Si(100)-(2×1), with one H on each dimer atom, then modified (H replaced by Br: 0.8 per nm²), recoil ejection of Br from the surface, kick along the outward normal to the Br atom, which has 1 Br-Si bond to the surface and is outermost, 1.18 nm² cell at 0 K
functional: r2SCAN molecular dynamics
remark: not checked against measurements
estimated final outward KE of ejected Br following a recoil of 4.922 eV: 0.16 eV
estimated final outward KE of ejected Br following a recoil of 5.432 eV: 0.84 eV